- amorphous Ta0.6Mg0.4O1.9/silicon interface: dielectric-dependent PBE0 (remark: a learned potential made the glass; this method failed its lab check) calculated insulator gap 6.275 eV
- gallium(010)/magnesium fluoride (110) (rutile type): r2SCAN+rVV10 with HSE06 band edges electron barrier 3.04 eV